Calculated properties

compound  symmetry  theory  E_form [eV/atom]
Pt4Bi5P3  R3  PET-OMat-S (machine-learned potential)  -0.26